DFT results

| Crystal | Space group | Case | Theory | Remark | Result | experimental value |
|---|---|---|---|---|---|---|
| CdBeSi2P4 | I-4 | - | AFQMC on cohesion (against r2SCAN) | - | change in cohesive energy on going from DFT to auxiliary-field QMC 0.08 eV per atom | - |
| AlNi4 | I4/m | - | r2SCAN | - | bulk modulus 201 GPa | - |
| Li5AlCl8 | Cmmm | - | r2SCAN | - | bulk modulus 26 GPa | - |
| TiPtAl | P63/mmc | (11-24) surface | r2SCAN | - | work function 4.16 eV | - |
| Cd2MgS3 | Cmc21 | - | r2SCAN | - | V/N 24.4 Å3/atom | - |
| PbLa2O2 | I4/mmm | - | r2SCAN | - | magnetic moment per atom 0.00 μB per atom | - |
| silver aluminum sulfide (AgAlS2) | P3m1 | - | HSE06 | - | theoretical direct band gap 2.94 eV | AgAlS2 (chalcopyrite, I-42d): band gap = 3.13 eV |
| Ga2Mn | P-1 | - | r2SCAN | - | largest atomic magnetic moment 3.47 μB; magnetic polarization J 0.00 T; magnitude of the spin polarisation of the Fermi-level density of states 0.00 %; E(lowest non-FM order) − E(FM) -178 meV per magnetic atom | - |
| Sr(SH)I | P63mc | - | HSE06 | - | theoretical bandgap 4.90 eV | - |
| TiZrAs(001) slab | I4/mmm | - | r2SCAN | - | work function 2.86 eV | - |
| LiNbO3-type zinc metastannate(01-15) slab | R3c | - | r2SCAN | may be polar | surface formation energy 1.65 J/m² | - |
| Pd3S8 | P-1 | - | r2SCAN | - | V/N 18.6 Å3/atom | - |